We ran r2SCAN+rVV10 on HgSb₂ (P3̄m1, no. 164) and found that its minimum swap energy ΔE_swap over pairs of unlike atoms is 0.42 eV.
We ran r2SCAN on Nd₄CuTe₃ (Cmmm, no. 65) and found that its minimum swap energy ΔE_swap over pairs of unlike atoms is 0.03 eV.
We ran r2SCAN on Mn₄FeGe₃ (P6̄c2, no. 188) (elements: metals) and found that its minimum swap energy ΔE_swap over pairs of unlike atoms is -0.13 eV.
We ran r2SCAN on naquite (FeSi) and found that its minimum swap energy ΔE_swap over pairs of unlike atoms is 2.26 eV.
When ScFeGa₅ (P4/mmm, no. 123) is calculated with r2SCAN, the minimum swap energy ΔE_swap over pairs of unlike atoms is 1.82 eV.
We ran HSE06 on Li₅TiP₃ (C2/c, no. 15) and found that its minimum swap energy ΔE_swap over pairs of unlike atoms is 0.23 eV.
We ran r2SCAN+rVV10 on half-Heusler TmNiSb (remark: another defect is cheaper) and found that its minimum swap energy ΔE_swap over pairs of unlike atoms is 7.12 eV.
When Fe3Co3Si2 (R3m) is calculated with r2SCAN, the minimum swap energy ΔE_swap over pairs of unlike atoms is 0.00 eV.